Computed values

Calculations on trigonal Au2AgSn2 in P3m1 with r²SCAN yield a volume of 22.4 A^3/atom.
With r²SCAN, we obtain for tetragonal In2Al3P5 in I-4m2 a volume of 22.5 A^3/atom.
Calculations on monoclinic AgHg2InSe3S in Cm with r²SCAN yield a volume of 27.9 A^3/atom.
Calculations on tetragonal AgCd2GaSe4 in I-42m with GGA-PBEsol yield a volume of 26.2 A^3/atom.